First-principles data

According to DFT (r2SCAN), SrSc2(SeO3)4 (No. 2) has an electron band mass of 3.20 m0. At the r2SCAN+rVV10 level, C6H4CuN6O2 (No. 11) shows an AFM–PM transition temperature TN of 5.4 K, a magnetic transition temperature (MFA) of 13 K, a Weiss constant θ of -1.7 K, a magnon energy bandwidth of 9.6 meV and a max. magnon speed of 3.5 km s⁻¹. At the r2SCAN+rVV10 level, Na3Sr2NpS6 (No. 12) shows an atomic volume of 24.2 Å^3/atom. According to DFT (r2SCAN), Sr2Ni4InSb3 (No. 115) has an abs(CQ) for In of 178 MHz and a highest zero-field quadrupole resonance frequency of the In nuclei of 29.7 MHz. At the r2SCAN+rVV10 shifted to the HSE06 gap level, NaCu2TaSe4 (No. 111) shows a no(589 nm) of 2.57 and a refractive index at 589 nm for light polarized along c of 2.29. At the DFT (r2SCAN) level, Pd15AuBi4 (No. 123) shows an electronic DOS at the Fermi energy of 0.31 per eV per atom. At the r2SCAN+rVV10 level, barium hexaselenodiphosphate(IV) (No. 148) shows a shortest P–Se bond length of 2.17 Å and a shortest Ba–Se bond length of 3.37 Å. At the hybrid DFT (HSE06) level, Ba3PaZr2O9 (No. 164) shows a largest absolute integrated magnetization in any Pa atomic sphere of 0.74 Bohr magnetons. At the hybrid DFT (HSE06) level, Al2S3 (R-3c) shows a calculated minimum direct energy gap of 3.69 eV and a bandgap calculated with spin–orbit coupling (SOC) of 3.37 eV. Experiment gives Al2S3 (α, P61) a band gap of 4.1 eV (300 K). At the hybrid DFT (HSE06) level, RbLa2Ti2TaO10 (No. 99) shows a calculated minimum direct energy gap of 3.80 eV, a bandgap calculated with spin–orbit coupling (SOC) of 3.72 eV and a calculated spin-orbit-corrected direct band-gap energy of 3.76 eV. According to r2SCAN+rVV10, In2GeTe (I-42d) has an average partial charge on indium by Bader partitioning of 0.60 e, an average partial charge on germanium by Bader partitioning of -0.52 e and an average partial charge on tellurium by Bader partitioning of -0.68 e. According to r2SCAN+rVV10, Fe(H2PO2)3 (R-3) has a C15 of 2.7 GPa. According to DFT (r2SCAN), Ru4InSb12 (No. 204) has a shortest Ru–Sb bond length of 2.64 Å and a shortest In–Sb bond length of 3.51 Å. According to DFT (r2SCAN), CaMnAl9 (No. 194) has a bulk modulus B of 75 GPa. According to DFT (r2SCAN), CsKPbO3 (C2/c) has an abs(CQ) for K of 2.87 MHz, a highest zero-field quadrupole resonance frequency of the K nuclei of 1.54 MHz, a Vzz(Pb) of -24.5 ×10²¹ V/m² and a quadrupole asymmetry parameter for lead of 0.86. At the DFT (r2SCAN) level, ordered BaAg2Sn0.5Ge1.5 (No. 115) shows an average partial charge on barium by Bader partitioning of 1.28 e, an average partial charge on silver by Bader partitioning of -0.37 e, an average partial charge on tin by Bader partitioning of 0.02 e and an average partial charge on germanium by Bader partitioning of -0.36 e.